- zircon (ZrSiO4), V_Si defect, spin-polarized, total moment 1 μB at charge state -1 and 0 μB at charge state -2, not the lowest-energy structure but a metastable one at charge state -1: HISS (remark: one charge is never the lowest (negative U); such values missed their lab check) 0 K emission peak width (FWHM) for capture of a CBM electron by the -1 charge state 0.53 eV, full width at half maximum of the emission band at 0 K for hole capture at charge -2 0.62 eV
- IGZO (P2/m), (Ga_Zn–V_Zn) defect complex, ordered cations, spin moment of 1 μB in the 0 charge state and 0 μB in the -1 charge state: HISS (remark: one charge is never the lowest (negative U); such values missed their lab check) 0 K emission peak width (FWHM) for capture of a CBM electron by the 0 charge state 0.54 eV
- magnesium oxide, Au_Mg defect, total magnetic moment 2 μB for q = +1 and 1 μB for q = 0: DFT-HSE06 (remark: the spin is unsure; such values missed their lab check) full width at half maximum of the emission band at 0 K for hole capture at charge 0 0.66 eV
- alpha-aluminum oxide (R-3c), (C_O–H_i) defect complex, total magnetic moment 1 μB for q = 0 and 0 μB for q = -1: HISS (remark: such values missed their lab check) 0 K emission peak width (FWHM) for capture of a CBM electron by the 0 charge state 0.81 eV, full width at half maximum of the emission band at 0 K for hole capture at charge -1 0.73 eV
- gallium nitride, (P_N–V_N) defect complex, total magnetic moment 0 μB for q = +3 and 1 μB for q = +2: DFT-r2SCAN (remark: one charge is never the lowest (negative U); one charge would lose its carrier to a band; such values missed their lab check) 0 K emission peak width (FWHM) for capture of a CBM electron by the +3 charge state 0.39 eV
- rhombohedral perovskite LAO, Ni_Al defect, total magnetic moment 0 μB for q = +1 and 1 μB for q = 0: DFT-r2SCAN (remark: such values missed their lab check) 0 K emission peak width (FWHM) for capture of a CBM electron by the +1 charge state 0.53 eV
- HfZrO4 (Pc), C on O's site next to interstitial H, on the O site with 2 Hf + 2 Zr neighbours at a mean 2.19 Å, net spin 1 μB at charge -2 and 0 μB at charge -3, in a metastable form at charge -2: DFT-HSE06 (remark: one charge is never the lowest (negative U); such values missed their lab check) 0 K emission peak width (FWHM) for capture of a CBM electron by the -2 charge state 0.51 eV
- zircon-type hafnium silicate, vanadium substitutional on Hf, total magnetic moment 0 μB for q = +1 and 1 μB for q = 0: HISS (remark: such values missed their lab check) 0 K emission peak width (FWHM) for capture of a CBM electron by the +1 charge state 0.57 eV